Computed values

With HSE06, we obtain for (C2H6OS)(CH2Cl2) (P-1) a calculated bandgap of 5.24 eV.
Calculations on Al₂InIr₃ (P4/mmm, #123) with r²SCAN yield a magnitude of CQ(Al) of 0.417 MHz and a maximum aluminum nuclear quadrupole resonance (NQR) frequency of 0.125 MHz.